{"compound": "La₆IrRhO₁₄", "space_group": "C2/m", "method": "LDA", "DOS near EF (about ±0.4 eV) [states/eV per atom]": 0.584, "near-EF spin polarization [%]": -9.18, "largest on-site spin moment [μB]": 0.506}
{"compound": "Co₂Ga₃", "space_group": "P3̄m1", "system": "substitutional Hg on the Ga site (11-fold site), with 16.7% mercury", "method": "HSE12s", "DOS near EF (about ±0.4 eV) [states/eV per atom]": 0.270}
{"compound": "La2PdZnAs2O2", "space_group": "P-4m2", "system": "Se substituting for As, 1 in 8", "method": "PBEsol", "DOS near EF (about ±0.4 eV) [states/eV per atom]": 0.358}
{"compound": "ordered CoAs₀.₂₅Sb₀.₇₅", "space_group": "Pmm2", "method": "PBEsol", "DOS near EF (about ±0.4 eV) [states/eV per atom]": 0.706}
{"compound": "Te₃As₄", "space_group": "R3̄m", "system": "neutral vacant Te site (6-fold site), cell size N_atoms = 49", "method": "r2SCAN+D3(BJ)", "DOS near EF (about ±0.4 eV) [states/eV per atom]": 0.350}
{"compound": "AlB2-type ZrB₂", "system": "substitutional Au on the Zr site, 1 out of 8", "method": "PBEsol", "DOS near EF (about ±0.4 eV) [states/eV per atom]": 0.164}
{"compound": "Sn₇Ge₄Si₃", "space_group": "Cm", "method": "PBEsol", "DOS near EF (about ±0.4 eV) [states/eV per atom]": 0.139}
{"compound": "Y₂Co₁₂P₇", "space_group": "P6̄", "system": "substitutional Ta on the Y site (15-fold site), 1 out of 4", "method": "r2SCAN", "DOS near EF (about ±0.4 eV) [states/eV per atom]": 0.425, "near-EF spin polarization [%]": 13.05, "largest on-site spin moment [μB]": 1.501}
{"compound": "ordered Hf₀.₅Ti₀.₅Ge₀.₂₅Si₁.₇₅", "space_group": "C2", "system": "substitutional Al on the Ge site, 1 out of 4", "method": "r2SCAN+D3(BJ)", "DOS near EF (about ±0.4 eV) [states/eV per atom]": 0.324}
{"compound": "LaIrRhAs₂", "space_group": "Cmme", "method": "MS1", "DOS near EF (about ±0.4 eV) [states/eV per atom]": 0.578}
{"compound": "CrCo₅As", "space_group": "P4/mmm", "system": "neutral Cr-on-As antisite, cell size N_atoms = 28", "method": "r2SCAN", "remark": "doubtful", "DOS near EF (about ±0.4 eV) [states/eV per atom]": 0.946, "near-EF spin polarization [%]": -64.83, "M_tot per cell [μB]": 11.68, "largest on-site spin moment [μB]": 2.422}
{"compound": "FeCoSi", "space_group": "Pnma", "method": "PBEsol+SOC", "DOS near EF (about ±0.4 eV) [states/eV per atom]": 1.126, "largest on-site spin moment [μB]": 1.500, "magnitude of the largest atomic orbital magnetic moment [μB]": 0.044}
{"compound": "BaSr2Ru3O9", "space_group": "R3m", "method": "r2SCAN", "DOS near EF (about ±0.4 eV) [states/eV per atom]": 0.587}
{"compound": "PtAg₅", "space_group": "P4/mmm", "method": "r2SCAN", "DOS near EF (about ±0.4 eV) [states/eV per atom]": 0.347}
{"compound": "Ag₇Cu₂", "space_group": "C2/m", "system": "neutral native Ag interstitial, cell size N_atoms = 36", "method": "r2SCAN", "DOS near EF (about ±0.4 eV) [states/eV per atom]": 0.241}
{"compound": "A15 Ti₃Au", "system": "substitutional Ir on the Au site, 1 out of 8", "method": "r2SCAN+rVV10", "DOS near EF (about ±0.4 eV) [states/eV per atom]": 1.031}